First-principles data

formula & method & remark & bond dissociation energy at 0 K [eV] \\
\hline
gas-phase dissociation BH2(OtBu) → BH(OtBu) + H & ωB97M-V//ωB97X-D3(BJ) & not checked against measurements & 4.43 \\